Simulation summary

Task: estimate the r²SCAN result for Ca2InSn (P4/mmm).
Answer: width of the energy range where the principal components of Re ε differ in sign 0.00 eV and average imaginary part of the interband relative permittivity (800–2500 nm) 34

Q: What does r2SCAN+rVV10 give for AgMo6Te6 (C2/m)?
A: The width of the energy range where the principal components of Re ε differ in sign is 0.00 eV and the average imaginary part of the interband relative permittivity (800–2500 nm) is 6.1.

Q: What does r²SCAN give for Sc4Co2CuZn (R-3m)?
A: The width of the energy range where the principal components of Re ε differ in sign is 0.00 eV and the average imaginary part of the interband relative permittivity (800–2500 nm) is 18.

Task: estimate the r²SCAN result for MgTi2Ga2 (P4/mbm).
Answer: width of the energy range where the principal components of Re ε differ in sign 0.00 eV and average imaginary part of the interband relative permittivity (800–2500 nm) 38

Q: What does r²SCAN give for Cu5Zn (Cmmm)?
A: The width of the energy range where the principal components of Re ε differ in sign is 0.00 eV and the average imaginary part of the interband relative permittivity (800–2500 nm) is 6.1.

Q: What does r²SCAN give for MgCu2Zn (P4/mmm)?
A: The width of the energy range where the principal components of Re ε differ in sign is 0.00 eV and the average imaginary part of the interband relative permittivity (800–2500 nm) is 10.

Q: What does r²SCAN give for CuAuSb2 (Amm2)?
A: The width of the energy range where the principal components of Re ε differ in sign is 0.00 eV and the average imaginary part of the interband relative permittivity (800–2500 nm) is 33.

Task: estimate the r²SCAN result for Ba3Pt3Zn8 (Immm).
Answer: width of the energy range where the principal components of Re ε differ in sign 0.00 eV and average imaginary part of the interband relative permittivity (800–2500 nm) 32